First-principles data

Task: estimate the PET-OMat-S (machine-learned potential) result for ordered Mg0.2Cd0.8Te in I-4m2, #119 ((001)-plane biaxial strain: -3%).
Answer: strain energy 7.635 meV/atom and average in-plane stress (tensile positive) -1.169 GPa